[r²SCAN] Ti3Ni2Ir2 [C2/m]: bulk modulus B = 210 GPa
[r2SCAN+U] Mg₃MnO₂(BO₃)₂ [C2/m, monoclinic]: bulk modulus B = 156 GPa
[r²SCAN] HfFe₄Al₈ [I4/mmm, tetragonal]: bulk modulus B = 132 GPa
[r²SCAN] Hf2NbIn [P4/mmm]: bulk modulus B = 115 GPa
[r²SCAN] Ca₂LaZn₆ [P6/mmm, hexagonal]: bulk modulus B = 49 GPa
[r²SCAN] Y₂TiPt₃Ge₄ [P4̄m2, tetragonal]: bulk modulus B = 137 GPa
[r²SCAN] CaRhPtGa₂ [P4/nmm, tetragonal]: bulk modulus B = 115 GPa
[r2SCAN+rVV10] Ba₂GaSnP [P2₁/m, monoclinic]: bulk modulus B = 33 GPa